{"formula": "Mg2In2BrCl5", "sg": "I4/mmm, #139", "xc": "DFT-PBEsol", "remark": "doubtful: the cell and its end members may not have kept one structure", "energy of mixing from MgInCl3 and MgInBr3 in the Pm-3m structure [meV/atom]": 0.888}